{"formula": "WO2Cl2 + CH4 → W(CH3O)(OH)Cl2 (addition, gas phase)", "xc": "transition-state theory with Eckart tunneling on ωB97M-V//ωB97X-D3(BJ)", "remark": "not checked against measurements; needs a change of spin, so may be far slower; may be far slower at low pressure; a path in another spin may be far faster; strong spin-orbit coupling is left out", "high-pressure-limit log₁₀(reaction efficiency per collision) on the singlet PES at 100 °C": -58.3, "high-pressure-limit log₁₀(reaction efficiency per collision) on the singlet PES at 200 °C": -46.8, "high-pressure-limit log₁₀(reaction efficiency per collision) on the singlet PES at 300 °C": -39.2, "high-pressure-limit log₁₀(reaction efficiency per collision) on the singlet PES at 400 °C": -33.9}
{"formula": "atomic F on Co(0001)-(1×1)-H (H in fcc hollows)", "case": "at an adsorbate coverage of 1.19 per square nanometre", "xc": "r2SCAN+rVV10", "remark": "at best metastable, as a reacted form is lower in r2SCAN+rVV10", "Q_Bader(adsorbate), net [e]": -0.70, "ΔΦ [eV]": 0.26, "adsorbate magnetic moment, Hirshfeld spin analysis, magnitude [Bohr magnetons]": 0.14}
{"formula": "α-quartz SiO2(0001) with 9.7 geminal OH groups per nm²", "case": "etch step (*O)SiF3 + HF(g) → *OH + SiF4(g) (HF breaking the last Si-O back bond, with a neighbouring group of the surface as the proton's relay; once the site has reacted with 1 HF), lateral cell area of 1.44 nm²", "xc": "rev-vdW-DF2//r2SCAN+rVV10", "remark": "r2SCAN+rVV10 missed its lab check on barriers; a higher saddle may lie on the way", "intrinsic barrier from the adsorbed state [eV]": 1.05, "TS energy relative to separated reactants [eV]": 0.50, "reverse barrier from the adsorbed products [eV]": 1.18}
{"formula": "bare Mo(110)", "case": "reaction SiH3(NiPr2) → SiH2(NiPr2)* + H* (SiH3(NiPr2) = (diisopropylamino)silane) at a full inhibitor layer of aniline (bound by aniline → C6H6N* + ½ H2; 2.6 per nm²), 1.54 nm² cell, gas at 10 Pa", "xc": "transition-state theory on optB88-vdW//r2SCAN+rVV10", "remark": "not checked against measurements; a product has no bond to the surface, and might desorb; other bonds change too; with estimated vibrations", "log10 of the net turnover frequency in s⁻¹ at 150 °C, neglecting competing reactions": -11.0, "log10 of the net turnover frequency in s⁻¹ at 250 °C, neglecting competing reactions": -9.2, "log10 of the net turnover frequency in s⁻¹ at 350 °C, neglecting competing reactions": -8.0}
{"formula": "hafnium oxide", "sg": "Pca21", "case": "O vacancy, charge -1, spin 1/2, on the O site with 4 Hf at a mean 2.18 Å, about C1 symmetry, nucleus: O with 3 Hf at 2.04 to 2.13 Å, 4.41 Å from the atom with the most spin", "xc": "HSE06", "remark": "the electron may be partly the host's own", "¹⁷O A_iso [MHz]": -6.52, "¹⁷O dipolar hyperfine coupling T (A∥ = a_iso + 2T) [MHz]": -1.82, "¹⁷O quadrupole coupling constant [MHz]": 1.55, "EFG asymmetry parameter η": 0.70, "net unpaired spin inside the atomic Voronoi polyhedron [electrons]": 0.028, "atomic s spin population ρs (PAW sphere) [electrons]": 0.001}
{"formula": "gas-phase formation of Sn(C2H5)Cl3 and Al(C2H5)2Cl from SnCl4 and Al(C2H5)3 via ligand exchange", "xc": "r2SCAN-D4//ωB97X-D3(BJ)", "remark": "not checked against measurements", "H(TS) − H(separated reactants) at 298 K on the singlet (S = 0) surface [kJ mol⁻¹]": -14.4}
{"formula": "vanadium on W's site beside O on Se's site in free-standing monolayer 2H-WSe2", "xc": "rev-vdW-DF2", "most stable charge state for EF at midgap [e]": -1}
{"formula": "gas-phase reaction Hf(CH3O)(MeCp)2(CH3) + cyclo[NHSiH2NHSiH2] → Hf(cyclo[NSiH2NHSiH2])(MeCp)2(CH3) + CH3OH", "case": "second reactant: a molecular model of a silazane ring of two Si; surface modeled: silicon nitride", "xc": "ωB97M-V//ωB97X-D3(BJ)", "κ_Eckart (highest TS, 100 °C)": 1.5, "κ_Eckart (highest TS, 200 °C)": 1.3, "κ_Eckart (highest TS, 300 °C)": 1.2, "κ_Eckart (highest TS, 400 °C)": 1.2}